When the vanadium gold carbide V₃AuC₂ (space group P6₃/mmc) is calculated with DFT (r2SCAN), the resistivity times mean free path along worst axis is 10.7 ×10⁻¹⁶ Ω m².
When HoAlGe (space group Cmcm) is calculated with DFT (r2SCAN), the resistivity times mean free path along worst axis is 29.4 ×10⁻¹⁶ Ω m².
We ran DFT (r2SCAN) on intermetallic MgCuZn (space group P-4m2) and found that its resistivity times mean free path along worst axis is 15.1 ×10⁻¹⁶ Ω m².
When intermetallic Ba₈RhAg₆ (space group R-3) is calculated with DFT (r2SCAN), the resistivity times mean free path along worst axis is 45.7 ×10⁻¹⁶ Ω m².
When intermetallic Ca₃La (space group P4/nmm) is calculated with DFT (r2SCAN), the resistivity times mean free path along worst axis is 34.0 ×10⁻¹⁶ Ω m².
We ran DFT (r2SCAN) on intermetallic NbMo₇ (space group P4/mmm) and found that its resistivity times mean free path along worst axis is 9.44 ×10⁻¹⁶ Ω m².
We ran DFT (r2SCAN) on Ca2FeIr3Ge4 (space group P-4m2) and found that its resistivity times mean free path along worst axis is 75.7 ×10⁻¹⁶ Ω m².
We ran DFT (r2SCAN) on intermetallic Ti₂Mn₃Al (space group P4/mmm) and found that its resistivity times mean free path along worst axis is 230 ×10⁻¹⁶ Ω m².